Sc2SbAsO6 [No. 160], +0.8% biaxial strain in the (10-10) plane by DFT (PBEsol) => softest optical mode frequency at q = 0 (negative if unstable) 61.11 1/cm
Sc4Al3 [No. 191] by PET-OMat-S (machine-learned potential) => softest optical mode frequency at q = 0 (negative if unstable) 117.8 1/cm
Cu2SnO2 [No. 15] by DFT (r2SCAN) => softest optical mode frequency at q = 0 (negative if unstable) 34.92 1/cm
LiLa2CuO2S2 [P-4m2], -0.8% biaxial strain in the (100) plane by DFT (r2SCAN) => softest optical mode frequency at q = 0 (negative if unstable) 72.11 1/cm, average high-frequency dielectric constant 5.796, n_avg (long-wavelength limit, mean over directions) 2.408
LiSr2AgO4 [No. 123], +3% uniaxial strain along [001], other dimensions held by rVV10 => softest optical mode frequency at q = 0 (negative if unstable) 84.96 1/cm
Sc4Al3N7 [No. 160] by DFT (PBEsol) => softest optical mode frequency at q = 0 (negative if unstable) 98.63 1/cm
Y2NiAg [Amm2], +2.25% shear strain between [001] and [100] by DFT (r2SCAN) => softest optical mode frequency at q = 0 (negative if unstable) 96.12 1/cm
In3Al2P2As3 [Imm2], +4.5% shear strain between [100] and [001] by MACE-MPA-0 (machine-learned potential) => softest optical mode frequency at q = 0 (negative if unstable) 50.20 1/cm